Computed values

Sc₂Hf₅ZrN₈ (I4/mmm); PET-OMat-S (machine-learned potential); mean atomic volume: 11.7 Å³/atom
TiGa6 (P63/mmc), Sc substituting for Ti, 1 in 6; r2SCAN+D3(BJ)-ATM (remark: doubtful: it includes the strain energy of another functional's geometry); substitution energy E_sub: -0.39 eV